First-principles data

When SrBa3N4Cl2 (space group P1) is calculated with DFT (PBEsol), the density of states N(E) averaged over approximately E_F ± 0.2 eV is 0.458 states/eV per atom, the G_VRH is 22.04 GPa, the Young's modulus (Voigt–Reuss–Hill average) is 56.80 GPa, the VRH Poisson's ratio is 0.289, the polycrystalline P-wave velocity is 3.937 km s⁻¹ and the isotropic aggregate V_S is 2.145 km s⁻¹. We ran r2SCAN+D3(BJ)-ATM on MgCsH2F (space group P4/mmm) and found that its ΔH_f is -1.35 eV per atom. When CrHf2N (space group Immm) is calculated with PBEsol+SOC, the magnetic moment is 0.08 μB/atom. When Mo2TaN (space group C2/m) is calculated with MACE-MPA-0 (machine-learned potential), the G_VRH is 79.25 GPa, the Young's modulus (Voigt–Reuss–Hill average) is 215.4 GPa, the VRH Poisson's ratio is 0.359, the polycrystalline P-wave velocity is 5.513 km s⁻¹, the isotropic aggregate V_S is 2.587 km s⁻¹ and the Debye temperature from elastic constants is 363.6 K. We ran DFT-LDA on zinc diphosphide (ZnP2) (space group Pna21) (remark: doubtful: it includes the strain energy of another functional's geometry) and found that its ΔH_f is -0.24 eV per atom. Experimentally, ZnP2 (phase not stated) has a formation enthalpy of -24.3 kcal/mol (298 K). When LiBTiO4 (space group I-4) is calculated with HSE06 hybrid DFT, the theoretical bandgap is 5.64 eV. We ran vdW-DF3-opt2 on TiNbSe4 (space group P2/m) (+1% biaxial strain in the (001) plane) and found that its volume per atom is 21.8 Å3/atom. We ran r2SCAN+D3(BJ) on LaKSi2O6 (space group Fm-3m) (remark: without LO-TO splitting) and found that its highest-frequency Γ mode without LO–TO splitting is 833 cm^-1. When La3Cs3S3Te2Se (space group Cm) is calculated with BEEF-vdW, the theoretical smallest direct gap is 2.254 eV. We ran r2SCAN meta-GGA on PbCaSr2Te4 (space group P2/m) (+1.5% strain applied along the [001] axis) and found that its unit-cell parameter a is 8.025 Å, its cell length b is 4.645 Å, its c is 8.209 Å, its ρ_calc is 5.371 g/cm^3, its mean nearest-neighbour distance is 3.274 Å and its minimum distance from Pb to its nearest neighbors is 3.278 Å. When SnGeO4 (space group I-4m2) is calculated with PBEsol+D3(BJ), the ΔH_f is -1.70 eV per atom. When In4HgP4S (space group R3m) is calculated with r2SCAN meta-GGA (remark: without LO-TO splitting), the highest-frequency Γ mode without LO–TO splitting is 337 cm^-1. We ran r2SCAN meta-GGA on AlGa2In3P6 (space group P-4m2) and found that its lowest optical-branch frequency at the BZ center (negative for an imaginary mode) is 55.58 cm^-1, its mean phonon thermal conductivity κ_ph at a temperature of 300 K is 38.67 W m-1 K-1, its lattice thermal conductivity perpendicular to the c axis at 300 K is 44.08 W m-1 K-1, its c-axis lattice thermal conductivity at 300 K is 27.84 W m-1 K-1 and its lattice thermal conductivity (κ_xx + κ_yy + κ_zz)/3 at 300 K with one isotope per element is 39.29 W m-1 K-1. When ZnHgMg2Se4 (space group Pmm2) is calculated with DFT-LDA, the average electron effective mass is 0.11 mₑ. We ran r2SCAN meta-GGA on Hf2RhPt3 (space group P4mm) and found that its lowest optical-branch frequency at the BZ center (negative for an imaginary mode) is 61.04 cm^-1. We ran SevenNet-l3i5 (machine-learned potential) on Zn3BeTe4 (space group P-43m) ((111) biaxial strain, ε = +1.5%) and found that its ΔE vs. the undeformed cell is 3.816 meV per atom and its mean in-plane stress σ_∥ (positive = tensile) is 1.423 GPa. We ran DFT (PBEsol) on ZnCoRhTa (space group I-4m2) (pressure: 10 GPa) and found that its lowest optical-branch frequency at the BZ center (negative for an imaginary mode) is 155.6 cm^-1. We ran rVV10 on W4S5Se3 (space group Pm) and found that its volume per atom is 20.1 Å3/atom. When K2CaPbBr6 (space group R3) is calculated with LC-ωPBE+SOC, the compression modulus is 20 GPa. We ran r2SCAN meta-GGA on CuRu2Ti3 (space group P4/mmm) and found that its ΔH_f is -0.57 eV per atom. When AlIn7P8 (space group F-43m) is calculated with r2SCAN meta-GGA, the hole effective mass (harmonic mean over directions) is 0.207 mₑ. When Cs2SnBrCl3I2 (space group Fmm2) (+3% biaxial strain in the (100) plane) is calculated with r2SCAN meta-GGA, the volume per atom is 38.5 Å3/atom. We ran rVV10 on OsHBr6 (space group C2/m) (remark: doubtful: the gap is so narrow that the bands may be inverted) and found that its hole effective mass (harmonic mean over directions) is 1.006 mₑ. We ran r2SCAN meta-GGA on Zn2SeTe (space group R3m) (+3% biaxial strain in the (0001) plane, other dimensions held) and found that its mean nearest-neighbour distance is 2.546 Å, its minimum distance from Te to its nearest neighbors is 2.649 Å and its longest Te–X distance (X = first-shell neighbor) is 2.668 Å. We ran vdW-DF-cx on NiLaCa (space group Cmcm) and found that its ΔH_f is -0.15 eV per atom. We ran DSH on ZnRbP (space group P-6m2) and found that its theoretical bandgap is 1.50 eV. When LuLiC2O6 (space group R-3) (uniaxial ε_[0001] = +2.4%, ε_⊥ = 0) is calculated with DFT (PBEsol), the ΔE vs. the undeformed cell is 1.541 meV per atom and the applied uniaxial stress (σ > 0 for tension) is 1.929 GPa. We ran LDA+SOC on NiAu (space group P4/nmm) (at 8 GPa) and found that its theoretical bandgap is 0.00 eV. We ran HSE06 hybrid DFT on Ni2ZrMg (space group Fm-3m) (+0.75% shear deformation between [001] and [110]) and found that its density of states N(E) averaged over approximately E_F ± 0.2 eV is 0.534 states/eV per atom, its average v_F is 6.219 10⁵ m/s, its ΔE vs. the undeformed cell is 0.139 meV per atom and its shear stress is 0.424 GPa. When SiSn (space group P63mc) ((0001) biaxial strain, ε = -1%) is calculated with MS-PBEl, the volume per atom is 27.1 Å3/atom. When Al3NiCu2 (space group P4/mmm) is calculated with DFT (PBEsol) (remark: without LO-TO splitting), the highest-frequency Γ mode without LO–TO splitting is 351 cm^-1. When CuRh5 (space group P4/mmm) (pressure: 4 GPa) is calculated with MACE-MPA-0 (machine-learned potential), the lowest optical-branch frequency at the BZ center (negative for an imaginary mode) is 91.41 cm^-1.